Calculated properties

r2SCAN meta-GGA run on BaGe2Ni2 (No. 62) finished: resistivity times mean free path along worst axis = 46.0 ×10⁻¹⁶ Ω m²
r2SCAN meta-GGA run on AlCu3Ti2 (No. 194) finished: resistivity times mean free path along worst axis = 14.8 ×10⁻¹⁶ Ω m², spin polarisation of current = -29 %